| crystal | space group | functional | net magnetization [Bohr magnetons per atom] |
|---|---|---|---|
| Li2Ba2Tl | #15 | r2SCAN | 0.19 |
| Pa3Ge | #221 | r2SCAN | 0.00 |
| K3AlSb2 | Ibam | r2SCAN | 0.00 |
| Mn2CoPb | #44 | r2SCAN | 0.00 |
| Fe5Ga2Si | #12 | r2SCAN | 1.59 |
| Pt2Te | #194 | r2SCAN | 0.00 |
| corundum-type Mg4Ta2O9 | #165 | r2SCAN | 0.00 |
| Ru3PdGa4 | Pmmm | r2SCAN | 0.00 |
| CuVAs2S6 | #1 | r²SCAN+rVV10 | 0.00 |
| Li4Sr3P4 | #71 | r²SCAN+rVV10 | 0.00 |
| LiNiMnO4 | #74 | HSE06 | 0.57 |
| Fe2Ni5Al | #139 | r2SCAN | 0.99 |